Crystal & Space group & Case & Method & Remark & Result \\
\hline
V$_4$P$_3$S & P6$_3$/mmc & - & r2SCAN & - & largest atomic moment 1.39 μB; magnetisation 0.02 T; size of the spin polarisation at Fermi level 10 % \\
Zr8Al & I4/mmm & - & r2SCAN & - & shear modulus 39 GPa; Young's modulus 104 GPa \\
TlCeSe$_2$ & R$\bar{3}$m & - & r2SCAN & - & formation energy -1.62 eV/atom \\
CaMnAlO$_4$ & Pnma & ion: Ca, by: vacancy, directions: 1 & a search for hops corrected in HSE06 (with a learned potential, which alone relaxed some or all structures) & - & migration barrier for Ca by vacancies along the easiest path, by HSE06 0.53 eV \\
(0 0 1) orthorhombic CaHfO$_3$ surface & Pnma & - & the study of adsorption in HSE06 (starting from r2SCAN's structures) & - & adsorption energy of F by HSE06 0.48 eV \\
K$_3$SbSe$_3$S & R3c & - & r2SCAN+rVV10 & - & formation energy -1.04 eV/atom \\
Lu$_{15}$BiO$_{24}$ & R$\bar{3}$ & - & HSE06 & - & calculated band gap 4.35 eV \\
Dy$_3$SbO$_6$ & I2$_1$3 & - & HSE06 & 4f levels left out & calculated least direct gap 3.47 eV; calculated band gap with spin-orbit coupling 3.46 eV \\
KZnSiBO$_5$ & Pna2$_1$ & - & a learned potential, on a structure that the potential relaxed and DFT didn't & - & volume by a learned potential, on a structure that it relaxed and DFT didn't 14.00 Å³ per atom; formation energy by a learned potential, on a structure that it relaxed and DFT didn't -2.545 eV per atom; energy above rivals by a learned potential, on a structure that it relaxed and DFT didn't 105 meV per atom \\
CuP$_{15}$ & P2$_1$ & - & HSEsol & - & density 2.42 g/cm³; energy above competing phases 18 meV/atom \\
ordered CsTe$_{0.5}$Se$_{1.5}$ & P2$_1$/c & - & r2SCAN+rVV10 & - & volume 39.8 Å³/atom \\
(10$\bar{1}$1) Sc$_2$Fe$_3$Co surface & R$\bar{3}$m & - & r2SCAN & - & surface energy 2.24 J/m2 \\